Calculated properties

We ran rev-vdW-DF2 on an antiparallel bilayer of CdCl2 on HfSe2 in AbC AcB stacking (sites lettered from the bottom, anions in capitals, strained to a common lattice) (remark: not checked against measurements) and found that its VBM energy with the top-side vacuum level set to zero is -5.693 eV and its conduction band edge with respect to the vacuum level above the slab is -5.089 eV.

We ran r2SCAN on an O atom (bonded to 1 In and 3 Zn; 3.03 Å from the defect) at interstitial H (charge -1; as H on metal; nearest metals Zn at 1.7 Å, Zn at 1.7 Å, Zn at 1.9 Å, Zn at 3.1 Å and Zn at 3.2 Å) in amorphous ternary oxide containing indium and zinc in a mole ratio of 1 to 5 (remark: such values missed their lab check; a learned potential made the glass; usually not the lowest form at this charge) and found that its ¹⁷O quadrupole coupling C_Q (eQV_zz/h) is 1.73 MHz and its asymmetry parameter of the nuclear quadrupole interaction is 0.38.

When a C atom (in C6H14O3V; bonded to H, O and 2 C; one of 2 alike) of the adsorbed product of the step Si-H* + VO(OiPr)3 → Si-VO(OiPr)2* + iPrOH on dimerized Si(100) (2×1) with a monolayer of H, one on each dimer atom (coverage 0.85 per nm²) is calculated with PBEsol ΔSCF on r2SCAN+rVV10 geometries (remark: its lab check passed, but had no case like this; the product may have lower forms), the C 1s binding energy (referenced to the vacuum level of the adsorbate-free surface, calibrated to one measured line) is 291.26 eV.

When the Mg_{Al}–Sc_{Al} pair in wurtzite AlN (P63mc, No. 186) (charge 0, spin 1/2, about Cs symmetry, nucleus: Al with 4 N at 1.87 to 1.91 Å, 1.91 Å from the atom with the most spin, mean of 2 alike) is calculated with PBEsol on HSE06 geometries (remark: the isotropic part lacks core polarization), the ²⁷Al isotropic hyperfine coupling constant is -15.5 MHz and the ²⁷Al anisotropic hyperfine constant b (A∥ = a + 2b) is 0.63 MHz.

When a Ga atom (with a share of the trapped electrons; neighbours O at 1.86, 1.86 and 1.97 Å; nearest metal Ga at 2.57 Å; 1.44 Å from the defect) at an O vacancy (charge 0; the missing O was bonded to 2 Ga and 1 Zn; nearest metals Ga at 1.4 Å, Zn at 1.7 Å, Ga at 1.8 Å, Zn at 3.3 Å and Ga at 3.5 Å) in amorphous ternary oxide containing gallium and zinc in a mole ratio of 2 to 1 is calculated with HSE06 ΔSCF on r2SCAN geometries (remark: not checked against measurements; a learned potential made the glass), the Ga 2p core-level binding energy shift relative to the Ga average in the defect-free film is -0.35 eV.

When gaseous SnMe3(NEt2) (name: (diethylamido)trimethyltin) is calculated with G0W0@ωB97X-D3(BJ)//ωB97X-D3(BJ) (remark: not checked against measurements), the EB of occupied level 20 (numbered from the HOMO, degenerate levels grouped) is 27.0 eV.

When the reaction Mg(CF3COO)* + F* → Mg vacancy + MgF(CF3COO)(g) at a top Mg atom (originally bonded to 5 F) on (110) MgF2 surface (1.58 nm² cell) is calculated with r2SCAN+rVV10 (remark: not checked against measurements), the energy to desorb the etch product is 6.21 eV.

We ran TASK on r2SCAN geometries on niobium-doped rutile GeO2 (P42/mnm), 6.25% Ge-site substitution, 2.2×10²¹ cm⁻³ (periodic array of neutral dopants, at the undoped r2SCAN lattice, no spin-orbit coupling) (remark: not checked against measurements) and found that its cell volume times rms matrix element of the dopant potential between conduction states separated by 0.90 Å⁻¹ and lying 1.89 eV from the band edge is 49 eV Å³.

When the reaction O-H* + O-SiH(NMe2)2* → (O)2SiH(NMe2)* + HNMe2 (later ligand exchange; following O-H* + SiH(NMe2)3 → O-SiH(NMe2)2* + HNMe2; the grafted Si is bonded to one O of the surface) on (-111) surface of monoclinic HfO2, hydroxylated with 2.3 terminal and 2.3 bridging OH per nm² (1.31 nm² cell) is calculated with HSE06-D3(BJ)//r2SCAN+rVV10, the computed thin-slab Eg including surface states prior to reaction is 4.57 eV, the highest occupied level of the slab relative to the vacuum level before the reaction is -5.86 eV and the vacuum-referenced LUMO level of the slab prior to the reaction is -1.28 eV.

When Be on Ga's site next to a vacancy of Ga in zinc-blende GaAs (F-43m) (net spin 2 μB at charge -2 and 1 μB at charge -3) is calculated with DD-r2SCAN (remark: the pair isn't bound at some charges), the total mass-weighted distortion ΔQ (-2/-3) is 2.98 amu^½ Å and the max. atomic displacement, -2/-3 is 0.21 angstrom.

We ran HSE06 on the C_{O}–Sr_{Zr} pair in monoclinic ZrO2 (P21/c, No. 14) (charge +1, spin 1/2, on the O site with 3 Zr at a mean 2.09 Å, about C1 symmetry, nucleus: O with 1 C at 1.44 Å and 4 Zr at 2.24 to 2.71 Å, 1.44 Å from the atom with the most spin) (remark: this charge is never the stable one) and found that its ¹⁷O A-tensor eigenvalue of smallest magnitude is 1.83 MHz, its ¹⁷O A-tensor eigenvalue of intermediate magnitude is 3.30 MHz, its largest-magnitude principal value of the ¹⁷O hyperfine tensor is -23.4 MHz and its A_iso^core(¹⁷O) is 5.61 MHz.

We ran BEEF-vdW on rev-vdW-DF2 geometries on an ordered monolayer of the phosphonic acid C12H27O3P (R-PO(OH)2 → RPO3H* + ½ H2, R = dodecyl) on adsorbate-free Ru(10-10) surface (4.36 molecules per nm², 1 per cell) (remark: this kind of calculation missed its lab check; such changes were mostly too negative) and found that its Φ_coated − Φ_uncoated is -1.34 eV.

We ran PBEsol on the band of the Si-N stretch of NH bonded to Hf and Si (one mode per cell) at the reacting site after the step N-Hf(NH2)(NMe2)2* + NH3 → N-Hf(NH2)2(NMe2)* + HNMe2 (earlier: Hf(NMe2)4 binds at N-H and loses NMe2 as HNMe2, then NH3 replaces the grafted group's NMe2 with NH2, releasing HNMe2) on (0001) surface of β-Si3N4 bearing 6.0 NH2 and 6.0 NH per square nanometer (1.5 nm² cell) (remark: such values missed their lab check in r2SCAN+rVV10; another conformer than in r2SCAN+rVV10; the product may have lower forms) and found that its harmonic vibrational wavenumber ν̃ is 886 1/cm.

When Ge on Al's site next to La on Al's site in alpha-Al2O3 (R-3c) (in its lowest form at each charge) is calculated with DD-r2SCAN (remark: the supercell may bias an open shell's anisotropy; not checked against measurements), the linear strain dependence of the formation energy under in-plane biaxial tension on (001), defect charge +2, Fermi level pinned at the valence band edge is -481 meV/%, the strain derivative of the defect formation energy for uniaxial stress along [100] (tensile strain positive), charge state +2, EF at the VBM, minimum over defect orientations is -206 meV/% and the formation energy change per unit tensile strain under [100] uniaxial stress, highest value over orientations, q = +2, EF at the valence band maximum is -143 meV/%.

We ran harmonic transition-state theory on optB88-vdW//rev-vdW-DF2 on loss of a C atom from CH3C* to the Al/Co-terminated CoAl(110) surface, leaving CH3* + C* (remark: the same calculation in rev-vdW-DF2 missed its lab check on barriers) and found that its 300 °C reverse rate constant per site at unit coverages, log10(k/s⁻¹) is 3.6.

When the band of the C-H stretch of CH2 bonded to C and N (the higher in wavenumber of 2 such; one mode per cell) at the reacting site before the step O-Hf(NEtMe)(OH)2* + H2O → O-Hf(OH)3* + HNEtMe (earlier: Hf(NEtMe)4 binds at O-H and loses NEtMe as HNEtMe, then H2O replaces the grafted group's NEtMe with OH, releasing HNEtMe (twice)) on OH-terminated α-cristobalite SiO2(101) with 4.9 single Si-OH groups per nm² (1.6 nm² cell) is calculated with PBEsol (remark: not checked against measurements), the IR intensity per cell from the dynamic dipole normal to the surface is 0.0 km/mol.

When the P6₃mc phase of InN with 2.78% of its nitrogen atoms replaced by sulfur (8.9×10²⁰ cm⁻³) (periodic array of neutral dopants, at the undoped r2SCAN lattice, no spin-orbit coupling) is calculated with LAK on r2SCAN geometries (remark: not checked against measurements), the εF − εc is 1.499 eV.

We ran PBEsol on r2SCAN geometries on interstitial Au in amorphous Ti47N33O20 (relaxed from the largest voids, mean over sites) (remark: not checked against measurements; a learned potential made the glass) and found that its dissolution energy relative to bulk Au is 1.55 eV.

When HBr-mediated Ge–Se bond scission in the GeSe model cluster GeH2(OH)-SeGeH3 in water (3 further explicit waters, etchant at 1 mol/L, its parts already together, direct path with no adduct) is calculated with ωB97M-V/C-PCM//B3LYP-D4 (remark: this method missed its lab check; the vibrations don't confirm a saddle), the Gibbs free energy of the transition state (Ge–Br formation, Ge–Se cleavage) relative to the separated reactants at 25 °C is 77.9 kJ mol⁻¹.

We ran PBE0-D3(BJ)//ωB97X-D3(BJ) on the gas-phase dissociative ionization e⁻ + BCl2(SMe) → BCl2 + SMe⁺ (rearranged) + 2 e⁻ (remark: not checked against measurements) and found that its 0 K thermochemical limit for the reaction is 12.35 eV.

When an O atom (bonded to 1 Ga and 3 Zn; 2.69 Å from the defect) at interstitial H (charge -1; as a hydroxyl; nearest metals Ga at 2.5 Å, Zn at 2.5 Å, Zn at 2.6 Å, Ga at 2.7 Å and In at 2.9 Å) in non-crystalline In–Ga–Zn oxide with [In]:[Ga]:[Zn] = 1:3:2 is calculated with r2SCAN (remark: such values missed their lab check; a learned potential made the glass; metals trap two of the electrons, and in HSE06 such forms are almost never as stable as charge +1; includes a lasting rearrangement of the glass), the ¹⁷O quadrupole coupling C_Q (eQV_zz/h) is 2.95 MHz and the asymmetry parameter of the nuclear quadrupole interaction is 0.73.

When the recoil ejection of N from the surface of initially clean Mo(110) with 7.2 N atoms added per nm² (kick along the outward normal to the N atom, which has 3 N-Mo bonds to the surface and is outermost, 0.84 nm² cell at 0 K) is calculated with RPBE on r2SCAN geometries (remark: the same calculation in r2SCAN missed its lab check on differences between elements' cohesive energies), the neutral N removal energy at frozen geometry is 6.20 eV.

We ran DD-PBE0 on HSE06 geometries on Li on Ga's site next to Mn on Ga's site in wurtzite GaN (P63mc) (charge +1, spin 1/2, about Cs symmetry, nucleus: Mn with 4 N at 1.72 to 1.83 Å, part of the defect and with the most spin) (remark: the ground state is unsure; may not be the lowest state of this charge; may be spin-contaminated) and found that its spin density integrated over the atom's Voronoi cell is 2.043 electrons.

We ran transition-state theory on r2SCAN+rVV10 on the reaction B-O + HBr → B-Br + H-O of one molecule with one B-O bond in BPSG oxide with atomic ratios B/Si = 3/14 and P/Si = 2/14 (simulation cell Si28B6P4O75) (at one 1.35 Å bond picked as typical, with the attacked B bonded to 3 O, and the leaving O to 1 B and 1 Si at an angle of 142° to the bond) (remark: not checked against measurements; the glass is a bond-switching model; the highest of 2 saddles; no tunnelling or back reaction) and found that its log10 of the pre-exponential factor in s⁻¹ at 900 °C, including the zero-point contribution is 12.2.